First-principles data

| Crystal | Functional | Remark | Calculated Tauc gap [eV] | Refractive index at 633 nm |
|---|---|---|---|---|
| a-Al$_{2}$O$_{3}$-TiO$_{2}$-HfO$_{2}$-Ta$_{2}$O$_{5}$ (molar ratio 21.2:38.5:33.3:7.1) | r2SCAN with HSE06's shift | a learned potential made the glass | 4.27 | 2.069 |
| a-HfO$_{2}$-ZrO$_{2}$-Ta$_{2}$O$_{5}$-Al$_{2}$O$_{3}$ (molar ratio 53.7:32:7.4:6.9) | r2SCAN with HSE06's shift | a learned potential made the glass | 5.05 | 2.085 |
| amorphous Zr89Ta11 oxide | r2SCAN with HSE06's shift | a learned potential made the glass | 5.00 | 2.193 |
| a-HfO$_{2}$-La$_{2}$O$_{3}$ (molar ratio 91.3:8.7) | r2SCAN with HSE06's shift | a learned potential made the glass | 5.47 | 2.082 |